Calculated properties

At the r2SCAN meta-GGA level, orthorhombic Na2NiBr4 (Pbam, #55) shows a calculated E_g of 2.00 eV. At the r²SCAN+rVV10 level, monoclinic AuZn2Bi (P21/m, #11) shows an E_form of -0.12 eV/atom. At the r²SCAN+rVV10 level, orthorhombic Mn6CN2 (Pnnm, #58) shows a net magnetization of 0.00 μB per atom. According to r²SCAN+rVV10, the (010) surface of AgSbSe (P-1) has a surface energy γ of 0.40 J m-2. According to r²SCAN+U, monoclinic CuNiHfO4 (P2/c, #13) has a net magnetization of 0.00 μB per atom. According to r2SCAN meta-GGA, Rh3Te8 (R-3) has a bulk modulus B of 66 GPa. At the r2SCAN meta-GGA level, the (110) surface of Rb3SiTe3 (C2/m) (remark: may be polar) shows a surface energy γ of 0.27 J m-2. At the r²SCAN+rVV10 level, hexagonal W3S7 (P63cm, #185) shows a crystallographic density D_x of 6.24 g cm⁻³, a formation energy with respect to competing phases of 139 meV per atom and a crystal binding energy relative to isolated atoms of 5.36 eV/atom. At the r2SCAN meta-GGA level, Fe2P3O10Cl (Pmn21) shows a mean Li half-cell voltage on discharge to 1.5 V of 2.73 V, a gravimetric Li capacity (1.5 V lower cut-off) of 569 mAh/g, a ΔV/V (Li half-cell, discharged to 1.5 V) of 11 % and a theoretical Fe redox share of the capacity, assuming full reduction of 71 %. At the r²SCAN+rVV10 level, rhombohedral Cu2Co3SnS8 (R-3m, #166) shows an average volume per atom of 16.2 A^3/atom. According to r2SCAN meta-GGA, TcN (P4/mbm) has an E_form of -0.11 eV/atom. At the r²SCAN+U level, AgNiFe9F30 (P-1) shows an E_form of -2.53 eV/atom.